Simulation summary

Formula	Space group	Theory	Cell volume per atom [Å³/atom]
trigonal lanthanum bismuth lutetium oxide LaBiLu₂O₆	P3̄m1, No. 164	r²SCAN	16